Computed values

When an intermediate of the gas-phase ligand exchange CoCl2 + AlI3 → CoClI + AlClI2 (quartet, with both the old and the new bonds) is calculated with PW6B95-D3(BJ)//ωB97X-D3(BJ) (remark: not checked against measurements), the ΔH_298 with respect to the isolated reactants is -173.9 kJ/mol.
We ran HSE06+D3(BJ) on interstitial H near the interface of amorphous Al2O3 on SnO(001) (5.3 Å into SnO from interface 2, bonded to 1 O in charge state +1 and to 2 Sn in charge state -1) (remark: one site in one model; this method missed its lab check) and found that its spacing of the (q/q−1) and (q+1/q) charge transition levels, U_eff = ε(q/q−1) − ε(q+1/q), at q = 0 is -0.61 eV.